According to PBEsol on HSE06 geometries, Ti on Al's site next to interstitial H in wurtzite AlN [P63mc] (charge -1, spin 1/2, about Cs symmetry, nucleus: N with 3 Al at 1.85 to 1.86 Å and 1 Ti at 2.13 Å, 2.13 Å from the atom with the most spin) has a ¹⁴N isotropic hyperfine coupling constant of -2.37 MHz, a ¹⁴N dipolar HFCC A_dip (A∥ = A_iso + 2A_dip) of 0.97 MHz, a ¹⁴N nuclear quadrupole coupling constant of -0.49 MHz and a spin-up minus spin-down electron count in the atom's Voronoi cell of 0.029 electrons. According to PBEsol on HSE06 geometries, the Fe(Ga)–N(i) center in wurtzite gallium(III) nitride (charge +2, spin 2, about C1 symmetry, nucleus: N with 1 Fe at 1.93 Å and 3 Ga at 1.96 Å, 1.93 Å from the atom with the most spin) (remark: may be spin-contaminated) has a ¹⁴N isotropic hyperfine coupling constant of 4.20 MHz, a ¹⁴N dipolar HFCC A_dip (A∥ = A_iso + 2A_dip) of 1.04 MHz, a ¹⁴N nuclear quadrupole coupling constant of -0.68 MHz and a spin-up minus spin-down electron count in the atom's Voronoi cell of 0.231 electrons.